Computed values

formula  symmetry  case  method  result
HgZnMg<sub>2</sub>Se<sub>4</sub>  Cm, no. 8  -1% [100] uniaxial strain  DD-PBE0  calculated minimum direct band gap 1.982 eV
BeZrIrAl  F-43m  -  HSEsol  electron band mass 1.29 m_e
Co<sub>6</sub>SiSb  P4/mmm, no. 123  ε = -2.25% along [001], all other strain components zero  PBEsol  DOS within ~0.2 eV of E<sub>F</sub> 1.386 states/eV per atom; spin polarization near the Fermi level -29.21 %; largest atomic spin magnetic moment 0.609 μ_B; magnetocrystalline anisotropy per atom (positive favours an easy axis over an easy plane) 0.020 meV/atom; magnetocrystalline anisotropy energy density (positive for an easy axis) 0.302 MJ/m³; μ<sub>orb</sub> of the most magnetic element 0.012 μ_B
ZnCd<sub>2</sub>MgTe<sub>4</sub>  Pmm2, no. 25  -  HSE06  calculated bandgap energy 2.0 eV